1. c-boron nitride, +1% biaxial strain parallel to (110): PBE me* 0.39 m_e